Calculated properties

- Si2N2O [Cmc2_1, no. 36], N-on-O antisite defect complexed with a F substitutional on O, charge 0, atom: F with 2 Si at 1.78 Å, part of the defect: PBEsol ΔSCF on r2SCAN geometries (remark: such values missed their lab check, which had only other elements) F 1s core-level shift with respect to F_O in the +1 charge state -0.68 eV
- an isolated pair of neutral Cu and Ru atoms, lowest electronic state found, relative to the separate atoms: scalar-relativistic CCSD(T) (remark: not checked against measurements) pair interaction energy at an interatomic distance of 1.8 Å 1.254 eV, pair interaction energy at an interatomic distance of 2 Å -0.822 eV, pair interaction energy at an interatomic distance of 2.2 Å -1.600 eV
- (111) slab in vacuum with 5 cation layers cut from bulk rhombohedral HfO2 (space group R3), indexed on a 5.1 × 5.1 × 5.1 Å cell, at -1.5% biaxial strain, bare, faces named by its polarization as cut: r2SCAN+rVV10 (remark: not checked against measurements; the film left that phase as it relaxed, and what it became depends on the search) average bond length of 3-fold coordinated O at the positive polar surface 2.19 Å, avg. Bader charge of O (CN = 3, +P surface) -1.34 e, average bond length of 4-fold coordinated O at the positive polar surface 2.18 Å, avg. Bader charge of O (CN = 4, +P surface) -1.34 e
- otherwise adsorbate-free Al0.25Ga0.75N(10-10) surface, reaction CH3* + H* → CH4(g) (recombinative desorption) at two bonded surface atoms (Ga-CH3 and N-H), surface cell area 1.29 nm²: ωB97M-V//r2SCAN+rVV10 (remark: not checked against measurements; one random arrangement of the alloy) ΔE to the non-interacting products (reaction energy) 1.77 eV, reaction energy, final state = products on the surface before desorption 1.48 eV, energy needed to release the adsorbed product into the gas phase 0.29 eV
- Ca adatom on Al4Ca(101) (I4/mmm, Al termination), unreconstructed surface, lowest-energy termination: r²SCAN (remark: not checked against measurements; this ideal face wouldn't be stable in equilibrium) effective formation energy (stoichiometric bulk reference, 300 °C) -0.55 eV
- non-crystalline HfO2 layer over a non-crystalline SiO2 underlayer, O atom (bonded to 4 Hf at 2.17 to 2.27 Å; 2.0 Å into the amorphous HfO2 from the interface) in a stack: PBEsol ΔSCF on HSE06 geometries (remark: atoms' shifts narrowly missed their lab check; one small model of the interface) O 1s binding energy shift relative to the average inside the amorphous HfO2 0.61 eV, initial-state contribution to the O 1s core-level shift relative to the mean line inside the amorphous HfO2 0.59 eV, final-state (relaxation) component of the O 1s chemical shift referenced to the mean peak position inside the amorphous HfO2 0.02 eV
- gas-phase dissociative electron attachment e⁻ + GeH3(NMe2) → GeH2(NMe2) + H⁻: CCSD(T)//ωB97X-D3(BJ) (remark: not checked against measurements) reaction threshold energy from thermochemistry at 0 K 2.68 eV
- O interstitial in an Ru(0001)/amorphous Al2O3/Ru(0001) stack, 3.5 angstrom beneath interface no. 1 within the electrode, 10.5×10¹³ per square centimetre: GGA-PBEsol (remark: one site in one model; not checked against measurements) E_f at the electrode's E_F (O2 molecule reference) 0.87 eV
- 4H-SiC [P63mc], B on C's site, 4H polytype, charge +1, spin 1, on the quasi-cubic site of C, about Cs symmetry, nucleus: C with 4 Si at 1.89 to 1.90 Å, 3.08 Å from the atom with the most spin, mean of 2 alike: HSE (remark: the ground state is unsure) A_iso(¹³C) 6.46 MHz, dipolar ¹³C hyperfine coupling constant T (A∥ = a_iso + 2T) 5.16 MHz, spin density integrated over the atom's Voronoi cell 0.105 electrons, atomic s spin population ρ_s (PAW sphere) 0.004 electrons, PAW-sphere p spin population of the atom 0.065 electrons
- amorphous In-Zn-O with In:Zn = 1:1, O atom (bonded to 2 In and 1 Zn at 1.93 to 2.11 Å), defect-free, melt-quenched sample 3: LAK on r2SCAN geometries (remark: such values missed their lab check; a learned potential made the glass) ¹⁷O quadrupolar coupling constant C_Q 4.04 MHz
- SiMe3(OH) adsorbed on hydroxylated anatase TiO2(001), with 4.7 terminal OH per nm², molecular adsorption, coverage 0.78 nm⁻²: r2SCAN+rVV10 (remark: the real surface's reconstruction is left out) adsorption-induced deformation energy of the surface 0.16 eV, adsorbate strain energy (distortion/interaction analysis) 0.03 eV, interaction energy of adsorbate and substrate frozen in their adsorbed geometries -1.17 eV, nonlocal correlation contribution to the adsorption energy (dispersion) -0.28 eV
- reaction Mo((CH3)3CN)2(C2H5)Cl* → Mo((CH3)3CN)2Cl* + C2H5* on Mo(110): rev-vdW-DF2 (remark: an earlier saddle may be higher) transition-state Mo–C bond length for the bond being broken 3.06 Å, imaginary frequency of the transition state (magnitude, rigid slab) 130 cm⁻¹, Q_ads^TS (Bader, net) -1.68 e, ZPE correction to E_a,fwd -0.07 eV
- NiLuBC [P4/nmm, no. 129], r2SCAN-optimized geometry: HSE06 + Boltzmann transport with a constant mean free path (remark: the same calculation in r2SCAN missed its lab check; a component's sign depends on the scattering that is assumed) ordinary low-field Hall coefficient R_H for B ∥ a at 295 K (negative for electrons) -8.06 ×10⁻¹⁰ m³/C, ordinary weak-field Hall coefficient at 295 K with the field along the c axis (negative for electron-like carriers) 0.682 ×10⁻¹⁰ m³/C, ordinary Hall coefficient R_0 in the weak-field limit at 295 K, averaged over directions (negative for electron-like carriers) -5.15 ×10⁻¹⁰ m³/C
- a 4-layer stack of MoSe2 in AbA BcB CaC AcA stacking, sites lettered from the bottom, anions in capitals: r2SCAN+rVV10 (remark: not checked against measurements) fraction of the CBM state localized on layer 1 from the bottom 24 %, fraction of the CBM state localized on layer 2 from the bottom 39 %, fraction of the CBM state localized on layer 3 from the bottom 27 %, fraction of the CBM state localized on layer 4 from the bottom 10 %
- gaseous Ta(OEt), name: ethoxotantalum: B2GP-PLYP-D3(BJ)//ωB97X-D3(BJ) (remark: not checked against measurements; spin-contaminated) VIE 6.44 eV, adiabatic electron affinity (EA_a) 0.25 eV, anion VDE 0.37 eV
- ZrO2:Li (6.25 cat%) in the monoclinic P21/c phase with compensating V_O on 4.69% of sites, zero stress, one Zr30Li2O61 special quasirandom structure (SQS): r2SCAN+rVV10 effective coordination number around Li 4.8, mean bond distance of Li to its bonded neighbours 2.092 Å, effective coordination number around Zr 6.5, mean bond distance of Zr to its bonded neighbours 2.130 Å, effective coordination number around O 3.4, mean bond distance of O to its bonded neighbours 2.131 Å
- gaseous SeH(SiMe3), name: hydrido(trimethylsilyl)selenium: binary-encounter-Bethe (BEB) theory on Hartree-Fock orbitals with an ωB97M-V threshold (remark: not checked against measurements) peak electron-impact TICS 16.5 Å², peak position of the electron-impact ionization cross section 66 eV
- the reaction Al(iPr-amd)Cl2* → AlCl2* + iPr-amd* on Al/Ni-terminated NiAl(110), iPr-amd: N,N'-diisopropylacetamidinate: RPBE//rev-vdW-DF2 (remark: this method puts whole depositions too far uphill) surface reaction energy ΔE, each adsorbate in its own cell 0.15 eV
- second transition state in the aqueous cleavage of the Si-Si bond of Si(OH)3-SiH3 (a cluster model of silicon) by OH⁻ with N(CH3)4⁺, 3 further explicit waters, etchant at 1 mol/L, its parts already together, associative path; at this point: Si-Si breaks: B3LYP-D4/C-PCM Si–Si distance to the leaving group 2.950 Å, imag. freq. (abs. value) 152 cm⁻¹
- a-InGaZnO4 at a low density of 5.53 g/cm³, O atom (bonded to 2 In and 1 Ga; 2.83 Å from the defect) at an O vacancy holding one H (charge -1; as H on metal; the missing O was bonded to 3 In and 1 Ga; nearest metals Ga at 1.9 Å, In at 2.6 Å, In at 2.7 Å, In at 3.1 Å and Ga at 3.2 Å): LAK on r2SCAN geometries (remark: such values missed their lab check; a learned potential made the glass; metals trap two of the electrons, and in HSE06 such forms are almost never as stable as charge +1; includes a lasting rearrangement of the glass) ¹⁷O quadrupolar coupling constant C_Q 6.04 MHz
- *MoOCl2 → *MoCl2 + *O on t-MoSi2(112) (tetragonal phase, Si-terminated): rev-vdW-DF2 (remark: this method puts whole depositions too far uphill) surface reaction energy ΔE, each adsorbate in its own cell -0.62 eV
- polar dissociation of an isolated GeHI3 molecule to GeHI2⁺ and I⁻ by electron impact: CCSD(T)//ωB97X-D3(BJ) (remark: not checked against measurements) reaction threshold energy from thermochemistry at 0 K 7.11 eV
- reaction RuO(Cp)* → RuO* + (Cp)* on Ru(10-11): optB88-vdW//rev-vdW-DF2 (remark: the same calculation in rev-vdW-DF2 missed its lab check; DFT didn't follow the whole path) activation barrier relative to the adsorbed reactant 0.71 eV
- amorphous In-Ga-Zn-O (In:Ga:Zn = 1:3:6), O atom (neighbours Zn at 1.91 Å (which has 3 O), Ga at 1.93 Å (4 O), Zn at 1.99 Å (4 O), Zn at 2.17 Å (4 O); 2.67 Å from the defect) at an O vacancy (charge 0; the missing O was bonded to 1 Ga and 3 Zn; nearest metals Zn at 1.5 Å, Ga at 1.5 Å, Zn at 2.0 Å, Zn at 2.3 Å and Zn at 3.4 Å), spectral broadening 1 eV, measured ZnO peak used as the energy calibration standard: LAK with a full core hole on r2SCAN geometries (remark: such values missed their lab check; a learned potential made the glass) O K-edge XANES onset energy at σ = 0.25 Mb 531.96 eV, centre of gravity of the oxygen K-edge X-ray absorption spectrum over 528–548 eV 538.56 eV, position of the 1st of 3 absorption peaks at the O K edge 533.2 eV, energy of the 2nd of 3 maxima in the oxygen K-edge X-ray absorption spectrum 535.6 eV, O K-edge XANES peak position (peak 3 of 3) 541.4 eV
- Al(N(CH3)2)Cp adsorbed on Al/Rh-terminated RhAl(110): rev-vdW-DF2 (remark: this method missed its lab check) ΔE_form (ref. Al(s), CH4(g), NH3(g), H2(g)) 5.01 eV
- amorphous In-Ga-Zn-O (In:Ga:Zn = 2:1:2), O atom (bonded to 1 In and 2 Zn at 1.90 to 2.10 Å), defect-free, melt-quenched sample 4: HSE06 on r2SCAN geometries (remark: such values missed their lab check; a learned potential made the glass) ¹⁷O quadrupolar coupling constant C_Q 4.37 MHz
- diamond cubic Si [Fd-3m], vanadium (V, which isn't a vacancy) on Si's site, net spin 1 μB at charge 0 and 2 μB at charge -1: DD-r2SCAN + one-dimensional multiphonon theory with HSE06 coupling (remark: the spin is unsure; other routes probably dominate; such values missed their lab check badly, and real capture can be far faster) direct multiphonon hole capture cross-section at 300 K, charge state -1 3.3e-21 cm²
- reaction Cu(dmap)2* → Cu(CH3N(CH3)CH2C(CH3)O)(dmap)* + H* on Al-terminated θ-CuAl2(001) precovered with 1.6 dmap per nm², 1.83 nm² cell, dmap: 1-dimethylamino-2-propoxide: RPBE//rev-vdW-DF2 (remark: the layer rearranges into a higher form than its reference, and a lower one may exist) activation barrier relative to the adsorbed reactant 1.31 eV, apparent activation barrier, referenced to the gas-phase reactant 0.28 eV
- β-Si3N4(0001) with NH2 and NH coverages of 6.0 and 6.0 nm⁻², band of the rock of CH3 bonded to N (mixed with the rock of CH3 bonded to C; the lower in wavenumber of 2 such; 5 modes per cell) at the reacting site after the step N-H* + Hf(NEtMe)4 → N-Hf(NEtMe)3* + HNEtMe, 1.5 nm² supercell: r2SCAN+rVV10 (remark: the product may have lower forms) assigned motion's contribution to the vibrational band 56 %
- SiF4 on pristine rutile-type SnO2(110), molecular adsorption, coverage 0.78 nm⁻²: ωB97M-V//r2SCAN+rVV10 (remark: not checked against measurements; depends on the slab's thickness; at best metastable, as a reacted form is lower in r2SCAN+rVV10) adsorption energy (negative if bound) -1.00 eV
- single Au adatom on Au(111) at −3% biaxial strain: GGA-PBEsol (remark: not checked against measurements) lowest hopping diffusion barrier 0.086 eV
- pristine W(110), reaction Ru(tmm)(CO)3 → C7H5O3Ru* + H* (by C-H scission; Ru(tmm)(CO)3 = tricarbonyl(trimethylenemethane)ruthenium) at a full inhibitor layer of aniline (bound by aniline → C6H6N* + ½ H2; 2.0 per nm²), 1.48 nm² surface unit cell: r2SCAN+rVV10 net Bader charge of the reacting C atom at the TS -0.60 e, net Bader charge of the reacting H atom at the TS -0.11 e